SrPb2NdGaTi3O12 (P1, No. 1), substitutional aluminum impurity at the titanium site by the study of a defect in HSE06 (on r²SCAN's structures) (remark: 4f levels left out) -> HSE06 acceptor ionisation energy of the defect, measured from the top of the valence band 0.02 eV, HSE06 ionization energy of the deepest defect level, measured from the nearer band edge 0.02 eV